Computed values

Task: estimate the HSE06 result for CuCrO4 (C2/c).
Answer: highest Cu on-site moment magnitude within atom-centered spheres 0.72 μB

Task: estimate the r2SCAN+rVV10 result for Rb3Ac2UTe6 (C2/m).
Answer: absolute difference between majority- and minority-spin VBM energies 1.44 eV and energy separation between the spin-up and spin-down conduction band minima 0.14 eV